DFT results

At the DFT (r2SCAN) level, orthorhombic Ga1 In1 Sn2 Sr3 (space group Imm2) shows a formation energy of -0.70 eV per atom.
According to r2SCAN+U, trigonal Mo1 O6 Sn2 (space group P321) has a formation energy of -1.91 eV per atom.
At the DFT (r2SCAN) level, cubic Al12 Mg16 Sc1 (space group I-43m) shows a formation energy of -0.06 eV per atom.
According to DFT (r2SCAN), tetragonal Mg4 Pt3 Rh1 (space group P4/mmm) has a formation energy of -0.80 eV per atom.